Simulation summary

C1 O2 Ti2 in I-4m2, uniaxial [100] strain of +3% / PET-MAD-S 1.6 (machine-learned potential) (remark: without LO-TO splitting) / maximum zone-center phonon frequency (no LO-TO splitting): 738 1/cm
Al3 As2 P1 in P3m1 / MACE-MPA-0 (machine-learned potential) (remark: without LO-TO splitting) / maximum zone-center phonon frequency (no LO-TO splitting): 419 1/cm
S1 Sb2 Te2 in R3m, under biaxial strain of +1% in the (0001) plane, other dimensions fixed / PET-MAD-S 1.6+D3(BJ) (machine-learned potential) (remark: without LO-TO splitting) / maximum zone-center phonon frequency (no LO-TO splitting): 231 1/cm
AgCoO2 (silver cobalt oxide) in R-3m / DFT (PBEsol) (remark: without LO-TO splitting) / maximum zone-center phonon frequency (no LO-TO splitting): 625 1/cm
hafnium zirconium titanium nitride (HfZr4TiN6) in Pm / MACE-MPA-0 (machine-learned potential) (remark: without LO-TO splitting) / maximum zone-center phonon frequency (no LO-TO splitting): 511 1/cm
HfNbN2 in P-6m2, +1% uniaxial strain along [11-20] / SevenNet-0 (machine-learned potential) (remark: without LO-TO splitting) / maximum zone-center phonon frequency (no LO-TO splitting): 601 1/cm
As1 In2 Sb1 in P3m1 / PET-OMat-S (machine-learned potential) (remark: without LO-TO splitting) / maximum zone-center phonon frequency (no LO-TO splitting): 188 1/cm
SnSi4Ge5 in I-4m2, -3.6% biaxial strain in the (001) plane, other dimensions held / GFN1-xTB (tight binding) (remark: without LO-TO splitting) / maximum zone-center phonon frequency (no LO-TO splitting): 399 1/cm
Ag2 Ga2 Se3 Te1 in Fmm2 / DFT (PBEsol) (remark: without LO-TO splitting) / maximum zone-center phonon frequency (no LO-TO splitting): 250 1/cm
hcp rhodium metal in P6_3/mmc / DFT (PBEsol) (remark: without LO-TO splitting) / maximum zone-center phonon frequency (no LO-TO splitting): 253 1/cm
S1 Te1 W1 in R3m, under +0.75% shear between [0001] and [1-100] / PBE+D3(BJ) (remark: without LO-TO splitting) / maximum zone-center phonon frequency (no LO-TO splitting): 396 1/cm
PbCaZr2O6 in Cmmm / DFT (PBE) (remark: without LO-TO splitting) / maximum zone-center phonon frequency (no LO-TO splitting): 727 1/cm
BN (boron nitride), free-standing 2D crystal, under an in-plane biaxial strain of +1% / DFT (LDA) (remark: without LO-TO splitting) / maximum zone-center phonon frequency (no LO-TO splitting): 1340 1/cm
β-ErH2 in Fm-3m / DFT (r2SCAN) (remark: without LO-TO splitting) / maximum zone-center phonon frequency (no LO-TO splitting): 1157 1/cm
magnesium zinc oxide (Mg2ZnO3) in P-3m1 / DFT (r2SCAN) (remark: without LO-TO splitting) / maximum zone-center phonon frequency (no LO-TO splitting): 618 1/cm
scandium aluminum nitride (ScAl3N4) in P-43m / DFT (PBEsol) (remark: without LO-TO splitting) / maximum zone-center phonon frequency (no LO-TO splitting): 708 1/cm